Calculated properties

Compound; Symmetry; System; Method; Result; measured
β-zinc pyrophosphate; C2/m, no. 12; -; HSE06 hybrid DFT; calculated E_g 5.94 eV; -
Si: silicon with 1 P added and 3 Si removed, in charge state −1, structure fa15a6; -; -; PBEsol; energy referenced to the starting point 0.48 eV; -
(010) orthorhombic Zr11Ni8 surface; Immm, no. 71; non-spin-polarized; r2SCAN meta-GGA; surface energy γ 1.63 J/m²; -
CsOs2P2; I4/mmm; (001) surface, another cut; DFT (PBE); surface energy γ 0.52 J/m²; -
tetragonal Li2BaSnS4; I-42m, no. 121; -; HSE06 hybrid DFT; calculated E_g 3.58 eV; band gap 3.07 eV (tetragonal)
Tl8Si3Te3Se7; P1; -; DD-r2SCANH with spin-orbit coupling; calculated E_g 1.32 eV; -
rhombohedral Zr2AsTe2; R-3m, no. 166; -; r2SCAN+rVV10; "theoretical density 6.50 g/cc; signed distance to the hull of all other phases (positive above) -18 meV/atom; E_coh per atom 5.20 eV atom⁻¹; electronic DOS g(E_F) 0.34 per eV per atom"; -
(10-1) triclinic ZnAl2Rh2O7 surface; P-1, no. 2; same facet, different termination; r2SCAN meta-GGA; surface energy γ 1.43 J/m²; -
(001) tetragonal BaCoRuAs2 surface; I-4m2, no. 119; non-spin-polarized; r2SCAN+rVV10; vacuum work function 1.91 eV; -
AcRh6GaGe3; Amm2; -; r2SCAN meta-GGA; atomic volume 16.1 Å3/atom; -
Σ3(112) grain boundary in vanadium with two segregated carbon atoms; -; -; PBE; "grain boundary formation energy -0.397 J/m²; E_seg -0.372 eV per solute; embrittling potency -0.150 eV per solute"; -
rhombohedral SrTiF6 (strontium hexafluorotitanate); R-3m, no. 166; -; DD-r2SCANH with spin-orbit coupling; lowest direct band-to-band transition energy minus band gap in DD-r2SCANH 0.13 eV; -